Simulation summary

When CaRh2Sn (space group Fm-3m) is calculated with r2SCAN, the mass density is 8.67 g cm⁻³, the cohesive energy is 4.63 eV per atom and the D(E_F) is 0.30 per eV per atom.
We ran r2SCAN+rVV10 on Hg₂AlSBr₂ (space group P1̄, triclinic) and found that its mass density is 6.18 g cm⁻³, its decomposition energy (negative if stable) is -6 meV atom⁻¹ and its cohesive energy is 2.68 eV per atom.
When Y₃Mg₃Pt₄Au₂ (space group P3̄m1, trigonal) is calculated with r2SCAN, the mass density is 10.86 g cm⁻³, the decomposition energy (negative if stable) is 63 meV atom⁻¹, the cohesive energy is 4.89 eV per atom and the D(E_F) is 0.52 per eV per atom.
We ran r2SCAN on Mg₄PdPt₃ (space group P4/mmm, tetragonal) and found that its mass density is 10.56 g cm⁻³, its decomposition energy (negative if stable) is 0 meV atom⁻¹, its cohesive energy is 4.37 eV per atom and its D(E_F) is 0.20 per eV per atom.
When VCrSi₄ (space group P4/mmm, tetragonal) is calculated with r2SCAN, the mass density is 4.94 g cm⁻³, the cohesive energy is 4.80 eV per atom and the D(E_F) is 0.319 per eV per atom.
When Ti₃O₄ (space group I4/mmm, tetragonal) is calculated with PBEsol, the mass density is 5.06 g cm⁻³ and the D(E_F) is 0.31 per eV per atom.
When SrPb₂As₂ (space group P3̄m1, trigonal) is calculated with r2SCAN+rVV10, the mass density is 7.04 g cm⁻³, the decomposition energy (negative if stable) is 14 meV atom⁻¹ and the cohesive energy is 3.52 eV per atom.
When KLi₂Pd₂ (space group P4/nmm, tetragonal) is calculated with r2SCAN, the mass density is 3.80 g cm⁻³, the decomposition energy (negative if stable) is 88 meV atom⁻¹, the cohesive energy is 2.68 eV per atom and the D(E_F) is 0.30 per eV per atom.